DFT results

Calculations on Ba incorporated on the Hf sublattice neighboring Ta incorporated on the Hf sublattice in baddeleyite-type hafnium dioxide (charge 0, spin 1/2, about C1 symmetry, nucleus: Ba with 8 O at 2.41 to 3.28 Å, part of the defect, 4.42 Å from the atom with the most spin) with PBEsol on HSE06 geometries (remark: this charge is never the stable one) yield a quadrupole coupling constant eQV_zz/h of ¹³⁷Ba of -115 MHz and a Voronoi spin population of the atom of 0.027 electrons.